[hybrid DFT (HSE06)] Ge3IrLa2 (space group Fmmm, #69), substitutional Pd impurity at the Ir site, 1 of 4 replaced: energy of substitution = -0.53 eV